First-principles data

According to HSE, an In dangling bond (backed by two P and one O) with Si in place of the In near the interface of HfO2 on In-terminated InP(001) (1.0 Å into the InP from interface 2, the lower cation-terminated (001) face of InP against HfO2) (remark: one site in one model; one charge is only metastable; this method missed its lab check) has a transition level above valence band of InP (+2/0) of 1.65 eV.